First-principles data

| Crystal | Space group | System | Functional | Remark | Result |
|---|---|---|---|---|---|
| M-yttrium tantalate | - | C(O) defect (3-fold site), 12.5% C | PBEsol+SOC | - | M_tot per cell 1.998 μ_B; maximum local spin moment 0.669 μ_B; maximum absolute m_orb over all atomic sites 0.013 μ_B |
| Sn3GeS3Se5 | Pm | Ta substituting for Sn (next to 2 S and 4 Se), 1 in 6 | TASK | doubtful: the moment doesn't fit the electron count, so bands are partly filled on this k-mesh | M_tot per cell 0.550 μ_B; maximum local spin moment 0.256 μ_B |
| intermetallic FePt3 | P63/mmc | neutral V(Pt) defect, 24-atom cell | r2SCAN+rVV10 | doubtful | M_tot per cell 27.61 μ_B |
| ilmenite-type calcium tin oxide | - | Ga(Sn) defect, 12.5% Ga | r2SCAN meta-GGA | - | M_tot per cell 1 μ_B; maximum local spin moment 0.121 μ_B |
| sodium nickel lead oxide Na2NiPbO4 | P2/m | neutral Pb(Ni) defect, 32-atom cell | r2SCAN+rVV10 | - | M_tot per cell 6 μ_B; maximum local spin moment 1.673 μ_B |
| Na3Ag3Mn3Te5S | P31m | middle pair | DFT (PBEsol) | not the ground state | M_tot per cell 30 μ_B; maximum local spin moment 4.239 μ_B; energy of the pair relative to the two isolated defects -0.069 eV |
| ScGa3Al2N6 | R3 | C substituting for N (site 2 of 4), 1 in 24 | r2SCAN meta-GGA | - | M_tot per cell 1 μ_B; maximum local spin moment 0.387 μ_B |
| scandium carbide Sc4C3 | I-43d | Pb(Sc) defect, 1 in 16 | DFT (PBEsol) | doubtful: the moment doesn't fit the electron count, so bands are partly filled on this k-mesh | M_tot per cell 0.680 μ_B; maximum local spin moment 0.043 μ_B |
| LiH2SeI | Pmma | As(Se) defect, 1 in 8 | DFT-LDA | - | M_tot per cell 1 μ_B; maximum local spin moment 0.304 μ_B |
| H4NI | P4/nmm | Te substituting for I, 1 in 8 | PBEsol+SOC | doubtful: the moment doesn't fit the electron count, so bands are partly filled on this k-mesh | M_tot per cell 0.653 μ_B; maximum local spin moment 0.262 μ_B; maximum absolute m_orb over all atomic sites 0.060 μ_B |
| titanium(IV) sulfide | I4/m | neutral V(S) defect (site 1 of 2), 36-atom cell | r2SCAN+D3(BJ)-ATM | doubtful: the moment doesn't fit the electron count, so bands are partly filled on this k-mesh | M_tot per cell 0.667 μ_B; maximum local spin moment 0.401 μ_B |
| CdAt2 | R-3m | neutral Cd vacancy (site 1 of 2), 24-atom cell | rVV10 | doubtful | M_tot per cell 0.273 μ_B; maximum local spin moment 0.031 μ_B |
| B3 beryllium selenide | - | Bi(Se) defect, 1 in 27 | DFT (PBEsol) | doubtful | M_tot per cell 0.250 μ_B; maximum local spin moment 0.041 μ_B |
| Ga3AlP4 | P-1 | neutral P interstitial, 32-atom cell | DFT-LDA | doubtful | M_tot per cell 0.000 μ_B; maximum local spin moment 0.000 μ_B |
| CrS2 | R3m | neutral Cr vacancy, 48-atom cell | DFT-LDA | - | M_tot per cell 3.998 μ_B; maximum local spin moment 0.545 μ_B |
| lead(II,IV) oxide | Pbam | vanadium dopant on a Pb site (site 1 of 2), 1 in 12 | r2SCAN+rVV10 | doubtful | M_tot per cell 0.500 μ_B; maximum local spin moment 0.279 μ_B |
| In6Al2P5Sb3 | Pm | neutral V(In) defect (site 6 of 6), 32-atom cell | AM05 | doubtful: the moment doesn't fit the electron count, so bands are partly filled on this k-mesh | M_tot per cell 0.780 μ_B; maximum local spin moment 0.105 μ_B |
| 2H-molybdenum diselenide | - | vanadium dopant on a Mo site, 25% V | r2SCAN+D3(BJ) | - | M_tot per cell 0.992 μ_B; maximum local spin moment 1.090 μ_B |
| Zr2Sn2S3Se5 | P3m1 | neutral Se vacancy (site 5 of 5), 36-atom cell | DFT-LDA | doubtful | M_tot per cell 0.000 μ_B; maximum local spin moment 0.000 μ_B |
| W2SSe2Te | P3m1 | neutral V(W) defect (next to 3 Se and 3 Te), 24-atom cell | mBEEF | doubtful: the moment doesn't fit the electron count, so bands are partly filled on this k-mesh | M_tot per cell 0.751 μ_B; maximum local spin moment 0.123 μ_B |
| cesium gold manganese bromide Cs2AuMnBr6 | I4/mmm | neutral Au(Cs) defect, 30-atom cell | DFT-LDA | - | M_tot per cell 11.99 μ_B; maximum local spin moment 3.784 μ_B |
| 2H-tungsten disulphide | - | Ba(W) defect, 1 in 8 | r2SCAN+D3(BJ) | doubtful: the moment doesn't fit the electron count, so bands are partly filled on this k-mesh | M_tot per cell 3.188 μ_B; maximum local spin moment 0.395 μ_B |
| Mo4GaS8 | F-43m | W substituting for Mo, 25% W | r2SCAN meta-GGA | - | M_tot per cell 1 μ_B; maximum local spin moment 0.209 μ_B |
| Mg3BN3 | P63/mmc | Fe substituting for B, 1 in 8 | r2SCAN+rVV10 | - | M_tot per cell 3 μ_B; maximum local spin moment 3.129 μ_B |
| lanthanum tungsten oxide La2WO6 | P21/c | neutral H(i) defect, 36-atom cell | DFT (PBEsol) | - | M_tot per cell 0.991 μ_B; maximum local spin moment 0.274 μ_B |
| magnesium cadmium mercury telluride Mg2CdHgTe4 | I-4 | As(Te) defect, 1 in 16 | WC | doubtful | M_tot per cell 0.235 μ_B; maximum local spin moment 0.071 μ_B |
| Pb4Hf3TiO12 | Pm | Al substituting for Pb (site 3 of 3), 1 in 8 | r2SCAN meta-GGA | - | M_tot per cell 1 μ_B; maximum local spin moment 0.132 μ_B |
| Zn3Ga2Ge3N8 | P-4 | neutral V(Ga) defect (site 2 of 2), 32-atom cell | DFT (PBEsol) | doubtful: the moment doesn't fit the electron count, so bands are partly filled on this k-mesh | M_tot per cell 1.64 μ_B; maximum local spin moment 0.284 μ_B |
| BaTa2As2O11 | R-3m | Ge(As) defect, 12.5% Ge | r2SCAN+D3(BJ) | - | M_tot per cell 1 μ_B |
| intermetallic Li4SrBi2 | R-3m | neutral V(Bi) defect, 49-atom cell | TM | doubtful | M_tot per cell 0.249 μ_B; maximum local spin moment 0.003 μ_B |
| Sr2LaCoMnO7 | I4mm | neutral V(O) defect (next to 1 Co), 48-atom cell | DFT (PBEsol) | doubtful | M_tot per cell 18.24 μ_B |
| Cu2ZnSiS2Te2 | Fmm2 | Cl(S) defect, 1 in 8 | r2SCAN meta-GGA | - | M_tot per cell 1 μ_B; maximum local spin moment 0.215 μ_B |